Q: What does r2SCAN give for Co$_5$Ga$_4$Ta [P4/mmm]?
A: The average volume of tantalum atoms by Bader partitioning is 13.9 Å3, the average volume of cobalt atoms by Bader partitioning is 12.4 Å3 and the average volume of gallium atoms by Bader partitioning is 11.7 Å3.